DFT results

CH2CH* + O* → CH2C* + OH* on Ir(211); optB88-vdW//rev-vdW-DF2 (remark: not checked against measurements); reaction energy (each species adsorbed separately): 0.19 eV
the reaction CH3C(C)CHC(C)CH2* + O* → CH3C(C)CHC(C)CH* + OH* on Ru(0001); optB88-vdW//rev-vdW-DF2 (remark: not checked against measurements); reaction energy (each species adsorbed separately): 1.00 eV
amorphous Ta2O5 with 4.7 OH per nm², reaction O-H* + Ru(EtCp)2 → O-Ru(EtCp)* + EtCpH (Ru(EtCp)2 = bis(ethylcyclopentadienyl)ruthenium) at a full inhibitor layer of butanethiol (bound by BuSH + OH* → C4H9S* + H2O; 3.1 per nm²), 1.27 nm² cell; ωB97M-V//r2SCAN+rVV10 (remark: not checked against measurements; one patch of a glass that a learned potential made; the slab has a lower form); reaction energy (from the separated reactants to the adsorbed products): 0.69 eV
*Al(CH3)2ClI → *Al(CH3)2Cl + *I on Al3Ti(110) (Al-terminated); r2SCAN+rVV10//rev-vdW-DF2 (remark: this method puts whole depositions too far uphill; an adsorbate has partly split); reaction energy (each species adsorbed separately): -0.05 eV
OH-terminated amorphous Al2O3 (7.2 OH nm⁻²), reaction [C2H5O]* + Mo(PhEt)2 → [C2H5O]Mo(PhEt)* + PhEt (Mo(PhEt)2 = bis(ethylbenzene)molybdenum) at a full inhibitor layer of ethanol (bound by EtOH + OH* → C2H5O* + H2O; 5.4 per nm²), 1.11 nm² cell; optB88-vdW//r2SCAN+rVV10 (remark: not checked against measurements; one patch of a glass that a learned potential made; the separated products may be too high; the slab has a lower form); reaction energy (from the separated reactants to the separated products): 2.03 eV
bare Mo(110), reaction MoOCl4 → MoOCl3* + Cl* at a full inhibitor layer of (dimethylamino)trimethylsilane (bound by SiMe3(NMe2) → SiC5H14N* + ½ H2; 2.0 per nm²), 1.54 nm² cell; optB88-vdW//r2SCAN+rVV10 (remark: not checked against measurements; the inhibitors move aside, over an unknown barrier); reaction energy (from the separated reactants to the adsorbed products): -5.44 eV
*NbCl5 → *NbCl4 + *Cl on NbSi2(10-12) (Si-terminated); optB88-vdW//rev-vdW-DF2 (remark: this method puts whole depositions too far uphill); reaction energy (each species adsorbed separately): -0.60 eV
glassy Si3N4, reaction Si-N + HF → Si-F + H-N of one molecule with one Si-N bond, at one 1.78 Å bond picked for a low transition state, with the attacked Si bonded to 4 N, and the leaving N to 3 Si at angles of 116° and 125° to the bond; rev-vdW-DF2 on r2SCAN+rVV10 geometries (remark: the same calculation in r2SCAN+rVV10 missed its lab check on reaction energies; a learned potential made the glass; the attacked bond doesn't fully break); reaction energy (from the free gas and the empty glass, negative if favourable): -0.19 eV
elementary step BHOH* + * → BH* + OH* on W(110); rev-vdW-DF2 (remark: not checked against measurements); reaction energy (each species adsorbed separately): -0.10 eV
reaction of surface-bound MoO(NH)Cl3 with one hydrogen adatom that leaves MoO(NH)Cl2 and HCl adsorbed on the Mo/N-terminated (001) face of beta-phase Mo2N; r2SCAN+rVV10//rev-vdW-DF2 (remark: this method puts whole depositions too far uphill); reaction energy (each species adsorbed separately): 1.15 eV
reaction CoCl2* + Si* → CoCl* + SiCl* on Co/Si-terminated CoSi(100); RPBE//rev-vdW-DF2 (remark: this method puts whole depositions too far uphill); reaction energy (each species adsorbed separately): 0.32 eV
scission of CH3NH* into CH3N* and H* on γ-TiAl(110) terminated by Al; rev-vdW-DF2 (remark: not checked against measurements); reaction energy (each species adsorbed separately): -0.60 eV
reaction Ni(tmeda)Cl2* + H* → Ni(tmeda)Cl* + HCl* on Al/Ni-terminated NiAl(110), tmeda: tetramethylethylenediamine; RPBE//rev-vdW-DF2 (remark: this method puts whole depositions too far uphill); reaction energy (each species adsorbed separately): 0.19 eV
splitting of surface-bound BO into adsorbed boron and oxygen atoms on Si-terminated tetragonal WSi2(112); rev-vdW-DF2 (remark: not checked against measurements; an adsorbed atom has sunk below the surface; the surface itself rearranges); reaction energy (each species adsorbed separately): 0.31 eV
the reaction CH2* → CH* + H* on Si-terminated C49-TiSi2(021) (axes a < c < b); RPBE//rev-vdW-DF2 (remark: not checked against measurements); reaction energy (each species adsorbed separately): -0.23 eV
reaction TiCp(NH)* + H* → Ti(NH)* + CpH* on N/Ti-terminated TiN(100); optB88-vdW//rev-vdW-DF2 (remark: this method puts whole depositions too far uphill); reaction energy (each species adsorbed separately): 2.21 eV
splitting of Ni(CO)3* into Ni(CO)2* and CO* on the (010) face of NiSi terminated by nickel and silicon (b the shortest axis, c the longest); r2SCAN+rVV10//rev-vdW-DF2 (remark: this method puts whole depositions too far uphill); reaction energy (each species adsorbed separately): -0.36 eV
methylated amorphous SiO2 (a model of SiOCH), with 2.8 Si-CH3 and 1.4 OH per nm², reaction OH* + imidazole → N2C3H3* + H2O, 1.45 nm² cell; rev-vdW-DF2//r2SCAN+rVV10 (remark: not checked against measurements; one patch of a glass that a learned potential made; the slab may have a lower form); reaction energy (from the separated reactants to the adsorbed products): -0.08 eV; reaction energy (from the separated reactants to the separated products): 0.42 eV; desorption energy of the gaseous product: 0.50 eV
the reaction Ru(cyclo[C(CHCH3)CHCHCHCH])(EtCp)* → Ru(EtCp)* + cyclo[C(CHCH3)CHCHCHCH]* on Al-terminated RuAl(100); optB88-vdW//rev-vdW-DF2 (remark: this method puts whole depositions too far uphill; a bond is so stretched that an adsorbate may be little more than its pieces); reaction energy (each species adsorbed separately): -1.26 eV
bare Cu(111), reaction RuCp2 → C10H9Ru* + H* (by C-H scission; RuCp2 = bis(cyclopentadienyl)ruthenium), 0.88 nm² cell; rev-vdW-DF2//r2SCAN+rVV10 (remark: not checked against measurements); reaction energy (from the separated reactants to the adsorbed products, with the surface annealed): -0.23 eV
GaAs(110), with one OH on each top Ga and one H on each top As, etch step *Ga + *OH + HBr(g) → *Ga-Br + H2O(g) (HBr turning OH into H2O), 1.35 nm² cell; rev-vdW-DF2//r2SCAN+rVV10 (remark: not checked against measurements; the surface is metastable, as it has a lower form); reaction energy (from the separated reactants to the separated products): -0.92 eV; reaction energy (from the separated reactants to the adsorbed products, before desorption): -1.40 eV; desorption energy of the gaseous product: 0.48 eV
amorphous InGaZnO4 with a surface OH concentration of 6.9 per nm², reaction O-H* + O-Sn(NMe2)3* → (O)2Sn(NMe2)2* + HNMe2 (later ligand exchange; following O-H* + Sn(NMe2)4 → O-Sn(NMe2)3* + HNMe2; the grafted Sn is bonded to two O of the surface), 1.16 nm² cell; HSE06-D3(BJ)//r2SCAN+rVV10 (remark: not checked against measurements; one patch of a glass that a learned potential made; other bonds change too); reaction energy (to the separated products): 2.58 eV; reaction energy (to the adsorbed products, before desorption): 0.85 eV; desorption energy of the gaseous product: 1.73 eV
*AlH3 + *CuCl → *AlH3Cl + *Cu on Al-terminated θ-phase CuAl2(001); rev-vdW-DF2 (remark: this method puts whole depositions too far uphill; the surface itself rearranges); reaction energy (each species adsorbed separately): -0.10 eV
OH-terminated amorphous HfO2 (6.7 OH nm⁻²), reaction O-[C3H9Si]* + Hf(MeCp)2Me(OMe) → O-Hf(MeCp)2(OMe)* + [C3H9Si]Me (Hf(MeCp)2Me(OMe) = methoxo(methyl)bis(methylcyclopentadienyl)hafnium) at a full inhibitor layer of (dimethylamino)trimethylsilane (bound by SiMe3(NMe2) + H* → SiC3H9* + C2H7N; 2.5 per nm²), 1.19 nm² cell; optB88-vdW//r2SCAN+rVV10 (remark: not checked against measurements; one patch of a glass that a learned potential made); reaction energy (from the separated reactants to the adsorbed products): -0.74 eV; reaction energy (from the separated reactants to the separated products): -0.56 eV
the reaction TiI4* + H* → TiI3* + HI* on Si-terminated TiSi(210) (axes b < c < a); RPBE//rev-vdW-DF2 (remark: this method puts whole depositions too far uphill); reaction energy (each species adsorbed separately): 0.60 eV
B–O bond scission of BO* to B* + O* over the Al/Rh termination of RhAl(110); RPBE//rev-vdW-DF2 (remark: not checked against measurements); reaction energy (each species adsorbed separately): 1.29 eV
amorphous Si4O5N2, reaction Si-N + NH3 → Si-NH2 + H-N of one molecule with one Si-N bond, lowest found in a search over such bonds; PBE0-D3(BJ) on r2SCAN+rVV10 geometries (remark: the same calculation in r2SCAN+rVV10 missed its lab check on reaction energies; a learned potential made the glass); reaction energy (from the free gas and the empty glass, negative if favourable): -2.00 eV
hydroxylated m-ZrO2(-111) with 4.5 × 10¹⁴ bridging OH/cm², reaction C4H10O3P* + H2O → BuPO3H2 + OH* at a full inhibitor layer of butylphosphonic acid (bound by BuPO3H2 + OH* → PC4H10O3* + H2O; 4.5 per nm²), 1.33 nm² cell; ωB97M-V//r2SCAN+rVV10 (remark: r2SCAN+rVV10 missed its lab check on layers' densities and losses; the reference surface relaxed to a lower form); reaction energy (from the separated reactants to the adsorbed products): 0.44 eV
a-WO3 surface (4.1 OH nm⁻²) representing the native oxide of tungsten, reaction [C2H3O2]* + MoO2Cl2 → Cl* + [C2H3O2]MoO2Cl at a full inhibitor layer of acetic acid (bound by AcOH + OH* → C2H3O2* + H2O; 3.4 per nm²), less one molecule per cell,, 1.46 nm² cell; r2SCAN+rVV10 (remark: not checked against measurements; one patch of a glass that a learned potential made); reaction energy (from the separated reactants to the adsorbed products): -0.88 eV; reaction energy (from the separated reactants to the separated products): 0.01 eV
the reaction SiICH2CHCH2* → CH2CHCH2* + SiI* on Si-terminated NiSi2(111); rev-vdW-DF2 (remark: not checked against measurements); reaction energy (each species adsorbed separately): 0.33 eV
OH-terminated amorphous TiO2 (4.1 OH nm⁻²), reaction O-[C3H9Si]* + Ru(EtCp)2 → O-Ru(EtCp)* + [C3H9Si]EtCp (Ru(EtCp)2 = bis(ethylcyclopentadienyl)ruthenium) at a full inhibitor layer of (dimethylamino)trimethylsilane (bound by SiMe3(NMe2) + H* → SiC3H9* + C2H7N; 3.4 per nm²), 1.46 nm² cell; ωB97M-V//r2SCAN+rVV10 (remark: not checked against measurements; one patch of a glass that a learned potential made); reaction energy (from the separated reactants to the adsorbed products): 2.65 eV; reaction energy (from the separated reactants to the separated products): 3.76 eV
fragmentation of adsorbed COOH into CO and OH adspecies on Si-terminated CoSi2(111); r2SCAN+rVV10//rev-vdW-DF2 (remark: not checked against measurements); reaction energy (each species adsorbed separately): -0.81 eV